According to r2SCAN on r2SCAN+rVV10 geometries, a surface W atom (bonded to 10 W, and to C of the adsorbate; 0.1 Å above the adsorbate-free surface's top heavy atom; one of 2 alike) beside intact adsorbed 3-hexyne on clean (110) surface of tungsten (surface coverage 0.88 nm⁻²) has a net Bader charge of the tungsten atom in the ground state of 0.31 e and a Bader charge on W in the core-hole state, including the charge of the hole of -0.27 e.